a fluorine adatom on rhodium (110) was studied in transition-state theory on RPBE with PBEsol's prefactor (remark: the same calculation in r2SCAN+rVV10 missed its lab check on barriers), where its rate per path of hopping in the second easiest direction (25 °C) equals 1.8e+09 s⁻¹, its rate per path of hopping in the second easiest direction (100 °C) equals 8.2e+09 s⁻¹, its rate per path of hopping in the second easiest direction (250 °C) equals 4.7e+10 s⁻¹ and its rate per path of hopping in the second easiest direction (400 °C) equals 1.2e+11 s⁻¹.

A Ga atom (bonded to 4 O; 2.88 Å from the defect) at an O vacancy (charge 0; the missing O was bonded to 3 Ga; nearest metals Ga at 1.6 Å, Ga at 1.7 Å, Ga at 2.3 Å, Ga at 2.9 Å and Ga at 3.1 Å) in amorphous indium-gallium oxide (1:2 In:Ga) was studied in LAK on r²SCAN geometries (remark: such values missed their lab check; a learned potential made the glass), where its quadrupole coupling C_Q of ⁷¹Ga equals -19.8 MHz.

A pair made of oxygen at the nitrogen position and magnesium at the boron position (O_N–Mg_B) in zinc-blende boron nitride (in its lowest form at each charge) was studied in r2SCAN meta-GGA (remark: not checked against measurements), where its lowest principal value of the elastic dipole (positive if it expands the crystal) (charge 0) equals 22.3 eV, its middle principal value of the elastic dipole (positive if it expands the crystal) (charge 0) equals 23.8 eV and its highest principal value of the elastic dipole (positive if it expands the crystal) (charge 0) equals 23.8 eV.

Within r²SCAN on HSE06 geometries, a pair made of nitrogen at the oxygen position and lanthanum at the zirconium position (N_O–La_Zr) in monoclinic zirconia (space group P2₁/c) (charge +1, spin 1/2, on the O site with 3 Zr at a mean 2.09 Å, about C1 symmetry) is found to have a net spin on all the La atoms of 0.00 electrons, a net spin on all the N atoms of 0.76 electrons, a net spin on all the O atoms of 0.24 electrons and a net spin on all the Zr atoms of 0.01 electrons.

The reaction H(surface) + 1/2 I2(g) → I(surface) + 1/2 H2(g) on 4H-SiC(0001̄) with a full H monolayer on the surface C atoms, after 6.1 nm⁻² of the H have been replaced by I (0.98 nm² cell) was studied in r²SCAN+rVV10 (remark: this method missed its lab check on metals; on the hexagonally stacked one of this polytype's two terraces), where its mean reaction energy (from zero up to this coverage) equals 0.72 eV.

Within r²SCAN-D4/SMD//B3LYP-D4, the aqueous cleavage of the Si-N bond of Si(OH)F2-NHSiH3 (a cluster model of silicon nitride) by HF2⁻ with NH4⁺ (3 further explicit waters, etchant at 1 mol/L, its parts already together, associative path) (remark: this method missed its lab check) is found to have a Gibbs energy of the third intermediate relative to the separated reactants (adduct, 25 °C) of -22.8 kJ/mol, a Gibbs energy of the fourth transition state relative to the separated reactants (Si-N breaks and H transfer, 25 °C) of -3.5 kJ/mol and a Gibbs energy of the product complex relative to the separated reactants (25 °C) of -52.1 kJ/mol.

Within HSE06 hybrid DFT, a pair made of tin on a lattice site and oxygen on a lattice site (Sn_C–O_C) in cubic diamond (carbon) (charge +1, spin 1/2, about Cs symmetry, nucleus: Sn with 1 O at 1.88 Å and 5 C at 1.88 to 2.58 Å, part of the defect, 2.61 Å from the atom with the most spin) (remark: the isotropic part lacks core polarization) is found to have a principal ¹¹⁹Sn hyperfine value (smallest in size) of 97.0 MHz, a principal ¹¹⁹Sn hyperfine value (middle in size) of 131 MHz and a principal ¹¹⁹Sn hyperfine value (largest in size) of 144 MHz.

An O atom (bonded to 2 In and 1 Ga at 1.82 to 2.16 Å) in non-crystalline In–Ga–Zn oxide with [In]:[Ga]:[Zn] = 3:2:1 (defect-free, quenched sample 6) was studied in LAK on r²SCAN geometries (remark: such values missed their lab check; a learned potential made the glass), where its quadrupole coupling C_Q of ¹⁷O equals 4.41 MHz.

thermal ALD of W on W(110) from WCl5, then SiH4 (doses: 10 Pa for 2 s then 100 Pa for 10 s, with 5 s purges) was studied in a mean-field microkinetic model on rev-vdW-DF2 (worse than guessing on published processes) (remark: this model missed its lab check; some by-products' volatility is assumed; no growth of W, with solid WSi2 favoured; that may be false, as this functional puts deposition too far uphill), where its net W growth per cycle (100 °C) equals 0.060 atoms/nm².

Within CCSD(T)//ωB97X-D3(BJ), the gas-phase ion-pair formation e⁻ + ZnH(OSiMe3) → ZnH⁺ + OSiMe3⁻ + e⁻ (remark: not checked against measurements) is found to have a thermochemical threshold energy at 0 K of 9.64 eV.

Within r²SCAN ΔSCF on r²SCAN+rVV10 geometries, a surface Ga atom (bonded to 2 As, and to 2 F of the adsorbate; 0.5 Å below the adsorbate-free surface's top heavy atom) beside reacted ClF3 (split into Cl (on As), F (on As) and 2 × F (on Ga)) on bare GaAs(110) (coverage 0.74 per nm²) (remark: its lab check passed, but had no case like this; other products may be lower) is found to have a core-level Ga 2p3/2 binding-energy shift (relative to the substrate's own line) of 0.43 eV, an initial-state part of the Ga 2p3/2 shift (relative to the substrate's own line) of -0.44 eV and a final-state (screening) part of the Ga 2p3/2 shift (relative to the substrate's own line) of 0.87 eV.

an O vacancy near the interface of amorphous La2O3 on amorphous HfO2 (4.1 Å into the amorphous HfO2 from interface 2, at a site bonded to 3 Hf) was studied in HSE06 hybrid DFT (remark: one site in one model; the glass itself may hold the carrier; this method missed its lab check), where its transition level above valence band of amorphous La2O3 (0/-2) equals 4.21 eV, its transition level below conduction band of amorphous La2O3 (0/-2) equals 0.51 eV, its transition level above valence band of amorphous HfO2 (0/-2) equals 4.96 eV and its transition level below conduction band of amorphous HfO2 (0/-2) equals 0.60 eV.

Within RPBE//r²SCAN+rVV10, the etch step (*O)SnF3 + H2O(g) → *OH + SnF3(OH)(g) (H2O breaking the last Sn-O back bond; once the site has reacted with 2 HF; Sn in place of the reacting Si atom; the site also has a dative bond to *OH) on α-cristobalite SiO₂ cut along the (101) plane and hydroxylated to 4.9 Q³ Si–OH groups per nm² (1.63 nm² cell) (remark: r2SCAN+rVV10 missed its lab check on barriers; a better way to the gas may need less; a higher saddle may lie on the way; other bonds change too; the saddle may be that of another motion) is found to have an overall barrier (largest rise from any state to a later one, desorption included) of 0.94 eV.

the HfF₄···H₂O₂ precursor complex on the gas-phase protolysis pathway to Hf(OOH)F₃ + HF (singlet) was studied in ωB97X-D3(BJ), where its H-F distance (bond that the reaction forms) equals 1.88 Å and its H-F Mayer bond order (bond that the reaction forms) equals 0.05.

Within r2SCAN meta-GGA, an In atom (with a share of the trapped electrons; neighbours O at 2.05, 2.22, 2.23, 2.39 and 2.42 Å; nearest metal In at 2.95 Å; 4.48 Å from the defect) at interstitial H (charge -1; as a hydroxyl; nearest metals Ga at 2.3 Å, In at 2.7 Å, In at 2.8 Å, In at 2.9 Å and In at 3.1 Å) in amorphous indium-gallium oxide (3:1 In:Ga) (remark: not checked against measurements; a learned potential made the glass; metals trap two of the electrons, and in HSE06 such forms are almost never as stable as charge +1; includes a lasting rearrangement of the glass; without the cell's charged background, about 0.2 eV higher per unit of positive charge; with the core hole its sign may differ) is found to have an initial-state In 1s binding-energy shift (relative to its element's mean in the defect-free film) of 0.34 eV and an initial-state In 1s binding-energy shift (relative to the same atom without the defect) of 0.33 eV.

Within HSE06-D3(BJ)//r²SCAN+rVV10, the reaction N-H* + Pt(MeCp)Me3 → N-Pt(MeCp)Me2* + CH4 (first ligand exchange) on β-phase Si₃N₄(0001) at coverages of 6.0 NH₂ nm⁻² and 6.0 NH nm⁻² (1.50 nm² cell) (remark: not checked against measurements) is found to have an adsorption energy before reaction (negative if bound) of -0.71 eV, a reaction energy (from the separated reactants to the separated products) of 0.20 eV, a reaction energy (from the separated reactants to the separated products, at the best site found) of -0.10 eV, a reaction energy (from the separated reactants to the adsorbed products, before desorption) of 0.17 eV and a desorption energy of the gaseous product of 0.03 eV.

Within PBEsol on HSE06 geometries, Os on Ti's site in tetragonal SrTiO3 (space group I4/mcm) (charge +2, spin 1, about C1 symmetry, nucleus: O with 1 Os at 1.93 Å, 1 Ti at 2.06 Å and 2 Sr at 2.74 to 2.77 Å, 1.93 Å from the atom with the most spin) (remark: some of the distortion may be the host's own) is found to have an isotropic ¹⁷O hyperfine coupling a of -1.14 MHz, an axial ¹⁷O hyperfine coupling b (A∥ = a + 2b) of 5.99 MHz, a quadrupole coupling eQVzz/h of ¹⁷O of -3.98 MHz and a net spin on the atom (in its Voronoi cell) of 0.165 electrons.

Within PBE0-D3(BJ)/SMD//B3LYP-D4, oxidative attack of HO₂⁻ on the Ge–H bond of the germanium model cluster Ge(GeH₃)₂(OH)-H in water (3 further explicit waters, etchant at 1 mol/L, one-step oxidation) (remark: this method missed its lab check) is found to have a Gibbs energy of the transition state relative to the separated reactants (Ge-O forms, H-O forms, Ge-H breaks, O-O breaks and H transfer, 25 °C) of 100.5 kJ/mol.

The O atom (of those within 4 Å) whose 1s level changes most at an O vacancy holding one H (charge +1) in amorphous indium-zinc oxide (1:3 In:Zn) was studied in LAK on r²SCAN geometries (remark: such values missed their lab check; a learned potential made the glass; some sites aren't minima in HSE06; some sites include a lasting rearrangement of the glass), where its size of the quadrupole coupling C_Q of ¹⁷O (mean over the 4 sites where it's bonded to 4 Zn) equals 2.51 MHz.

Within r²SCAN+rVV10//rev-vdW-DF2, CH₂NH adsorbed on η2-CuAl(001) terminated by Al and Cu (axes b < c < a) (remark: the same calculation in rev-vdW-DF2 missed its lab check) is found to have an adsorption energy (negative if bound) of -2.20 eV and a formation energy (against CH4(g), NH3(g) and H2(g)) of 0.48 eV.

the 1st intermediate of aq. Ti-O cleavage by HCl (TiF₃-OTi(OH)₃, cluster model for TiO₂) (3 further explicit waters, etchant at 1 mol/L, its parts already together, a path on which the metal first binds the new group; at this point: with the bond whole and a new group other than water on the metal) was studied in ωB97M-V/SMD//B3LYP-D4, where its Ti-Cl Wiberg bond order (new bond) equals 0.49.

An O atom (neighbours Ga at 1.88 Å (which has 4 O), Zn at 1.91 Å (4 O), Zn at 2.04 Å (5 O), Zn at 2.12 Å (5 O)) in amorphous gallium-zinc oxide (1:5 Ga:Zn) (defect-free, quenched sample 3, 1 eV broadening, energy scale calibrated to ZnO's measured peak) was studied in r²SCAN with a full core hole (remark: not checked against measurements; a learned potential made the glass), where its peak cross-section of the O K-edge absorption (the only peak) equals 1.15 Mb.

Within PBEsol on HSE06 geometries, a pair made of yttrium at the lanthanum position and yttrium at the lanthanum position (Y_La–Y_La) in hexagonal lanthanum oxide (charge -1, spin 1/2, about C1 symmetry, nucleus: La with 7 O at 2.35 to 2.89 Å, with the most spin) (remark: the defect's images may have set the spin's place) is found to have a net spin on the atom (in its Voronoi cell) of 0.092 electrons.

Strontium at the indium position (Sr_In) in InAl₃P₄ (space group P4̄3m) (an ordered alloy) was studied in DD-RSH-CAM (remark: this method missed its lab check on levels), where its zero phonon line (electron capture at charge 0) equals 1.78 eV, its relaxation energy (electron capture at charge 0) equals 0.26 eV, its mean phonon energy (electron capture at charge 0) equals 32 meV, its lower bound on the Huang Rhys factor (electron capture at charge 0) equals 8.1, its classical barrier to nonradiative capture (electron capture at charge 0) equals 2.20 eV and its emission peak if radiative (electron capture at charge 0) equals 1.52 eV.

Within HSE06//r²SCAN+rVV10, the removal of one surface atom as H2O(g) on rutile SnO₂ (110), bare to start, with adsorbed H at 14.0 per nm² (1.29 nm² cell) (remark: not checked against measurements; a rebuilt layer, which a real surface needn't reach; an upper bound; electrons probably enter the slab's conduction band, so it's sensitive to the cell and method; sensitive to the slab's thickness) is found to have a removal energy (at the easiest site found, with any ligands taken from the surface) of 0.66 eV.

N at the Σ7 (111) twist grain boundary in fcc Cu (one solute atom per 1.16 nm²) was studied in RPBE (remark: only its sign in r2SCAN was checked against measurements), where its Rice-Wang change in the work of separation per solute atom (negative if embrittling) (solute at its most stable site on either fracture surface) equals -0.16 eV.

Within TASK, interstitial F near the interface of amorphous Al2O3 on amorphous InGaZn4O7 (5.3 Å into the amorphous Al2O3 from interface 1, bonded to 2 Al at charge +1, bonded to 1 Al at charge -1) (remark: one site in one model; one charge is only metastable; the glass itself may hold the carrier; includes a wider rearrangement of the stack; involves a charge at which the stack's own anions bond to each other; the same calculation in HSE06 missed its lab check) is found to have a transition level above valence band of amorphous InGaZn4O7 (+1/0) of -0.06 eV.

Within a mean-field microkinetic model on rev-vdW-DF2 (worse than guessing on published processes), thermal ALD TiSi₂ from TiCl₄ + SiH₃Cl (in that order) on Si/Ti-terminated C54-TiSi₂(131), a < b < c convention (doses: 10 Pa for 2 s then 100 Pa for 10 s, with 5 s purges) (remark: this model missed its lab check; some by-products' volatility is assumed; whether it grows is reversed if a metal atom can join or leave the film with one halogen; saturation is unsure, as dense layers rebuild the surface; no growth of TiSi2; that may be false, as this functional puts deposition too far uphill) is found to have a net Si growth per cycle (400 °C) of 0.18 atoms/nm² and a net Ti growth per cycle (400 °C) of 0.092 atoms/nm².

Within DFT-LDA, an anatase TiO₂ supercell of 16 formula units with 1 Mg and 2 Sb substituting for Ti (lowest arrangement found, stress-free, space group C2, the ideal anatase cell's axes a ≤ b) (remark: not checked against measurements) is found to have a lattice constant a of 3.769 Å, a lattice constant b of 3.769 Å, a lattice constant c of 9.576 Å and a volume per formula unit of 34.01 Å³.

Within HISS + transition-state theory with a kT/h prefactor, the near-interface indium dangling bond (backed by two phosphorus atoms and one oxygen atom) in a stack of Al₂O₃ on indium-terminated InP(001) (0.5 Å into the InP from interface 1, the upper cation-terminated (001) face of InP against Al2O3, total charge +1, reaction: In-H → bare In + H in a nearby bond) (remark: one path at one site in one model; the bonds that change differ from those named; not checked against measurements) is found to have a log10 of the zero-point-corrected reverse rate per second (at 125 °C) of 4.3 and a log10 of the zero-point-corrected reverse rate per second (at 400 °C) of 8.1.

Within r²SCAN+rVV10, layered hexagonal AlN co-doped with 8.33 cat% Zn and 8.33 cat% Ti, held flat (clamped to the wurtzite phase's (0001) plane at -1% biaxial strain, one quasi-random Al40Zn4Ti4N48 cell) (remark: not checked against measurements) is found to have an energy relative to the wurtzite film of 430.2 meV per formula unit.

The band of the bend of OH bonded to Ga and In (the 2nd highest in wavenumber of 4 such; one mode per cell) at the reacting site before the step O-H* + O-WF5* → (O)2WF4* + HF (earlier: WF6 binds at O-H and loses F as HF) on amorphous InGaZnO₄ surface model (OH coverage = 6.9 nm⁻²) (1.2 nm² cell) was studied in rev-vdW-DF2 (remark: such values missed their lab check in r2SCAN+rVV10; one small patch, and a learned potential made the glass), where its harmonic wavenumber equals 1007 cm-1.